Calculated properties

ωB97M-V/SMD//B3LYP-D4 with no outer waters predicts that the water-solvated [MoF(OH)$_{3}$(H$_{2}$O)$_{2}$] complex (distorted octahedral, triplet) has a HOMO energy level (E$_{HOMO}$) of -8.380 eV, a LUMO energy level (E$_{LUMO}$, potentially a diffuse state) of 0.506 eV, a continuum solvation energy of -191.6 kJ mol⁻¹ and an electric dipole moment of 14.96 D.
r2SCAN + a wind-force scattering model gives the vacancy-mediated Si self-diffusion jump in IrSi (Pnma) (3.62 Å jump with fractional vector -0.5, 0, 0.37) (remark: this method missed its lab check; the crystal distorts easily, so it may depend on the cell; may depend on the cell's size; its sign is often wrong in transition metals) a wind effective valence times resistivity, K, with the current parallel to the atomic jump (negative sign for a wind force along the electron flow) of 191 uOhm cm, a K (= Z$_{wind}$·ρ, j ∥ a, negative along the electron flow) of 26 uOhm cm and an electron-wind coefficient K = Z*$_{wind}$ ρ for current along c (negative for a push along the electron flow) of 424 uOhm cm.